Calculated properties

[PBE0-D3(BJ)//ωB97X-D3(BJ)] CF2⁺ + CFBr + 2e⁻ fragmentation channel of gas-phase C2F3Br under electron impact, parent molecule: bromotrifluoroethylene: thermochemical threshold at 0 K = 15.01 eV